Computed values

When Pt_Ti in rutile titanium(IV) oxide (charge +2, spin 1, about C1 symmetry, nucleus: O with 3 Ti at 1.91 to 2.00 Å, 2.77 Å from the atom with the most spin, mean of 2 alike) is calculated with PBEsol on HSE06 geometries (remark: the sign means little, as η is near 1), the ¹⁷O NQCC is 0.86 MHz.